First-principles data

an isolated slab with 6 metal-atom layers built from bulk ferroelectric Pca21 ZrO2 in the (100) orientation (polar axis along c, 1 O per surface replaced by 2 Cl each, per 26 Å² cell) was studied in r²SCAN+rVV10 (remark: not checked against measurements), where its γ_surf (mean of both faces, relative to the crystal and free HCl and H2O at 0 K) equals 1.0 J m-2, its relative energy (references: monoclinic P21/c bulk, free HCl and free H2O, 0 K) equals 310.0 meV per cation, its total energy of the corresponding bulk phase relative to the bulk m-phase (P21/c) equals 34.8 meV per cation, its reaction energy relative to the bare film per O replaced by 2 Cl, consuming HCl and releasing H2O (negative if favorable) equals -1.185 eV, its absolute difference in E_vac between the top and bottom surfaces equals 0.00 eV and its shift in bulk-based ionization potential from the bare-slab value (averaged over both surfaces) equals 0.76 eV.
a free-standing (110) film of 8 cation layers cut from monoclinic (P21/c) HfO2 (bare) was studied in one-shot HSE06 on r²SCAN+rVV10 orbitals and geometries (remark: not checked against measurements), where its γ_surf (mean of both faces) equals 1.5 J m-2 and its energy measured from that of the bulk P21/c monoclinic structure equals 447.9 meV per cation.